Calculated properties

- calcium difluoride (CaF2) (Fm-3m), substitutional copper impurity at the calcium site (Cu_Ca): DD-RSH-CAM (remark: this charge state isn't settled) shortest Cu–F bond length, q = 0 2.00 Å, off-centre displacement of the Cu atom at charge 0 0.01 Å, shortest Cu–F bond length, q = -1 2.42 Å, off-centre displacement of the Cu atom at charge -1 0.02 Å, shortest Cu–F bond length, q = -3 2.71 Å, off-centre displacement of the Cu atom at charge -3 1.04 Å